Calculated properties

- orthorhombic Al$_{3}$LiNi$_{3}$Sc$_{3}$Zn$_{2}$ (Imm2, orthorhombic): r2SCAN mean Li–neighbor distance (8 nearest neighbors) 2.648 Å
- monoclinic AsCuLiRb (P2$_{1}$/m, monoclinic): PBEsol mean Li–neighbor distance (8 nearest neighbors) 2.853 Å